Simulation summary

Formula, Symmetry, System, Functional, Remark, Net spin on the atom (in its Voronoi cell) [electrons]
4H-SiC, P63mc, "F on C's site next to vanadium (V, which isn't a vacancy) on Si's site, 4H polytype, charge +1, spin 3/2, on the hexagonal site of C and the quasi-cubic site of Si, about C1 symmetry, nucleus: Si with 4 C at 1.86 to 1.89 Å, 3.12 Å from the atom with the most spin", PBEsol on HSE06 geometries, this charge is never the stable one; a state with opposed spins is lower; the ground state is unsure, 0.022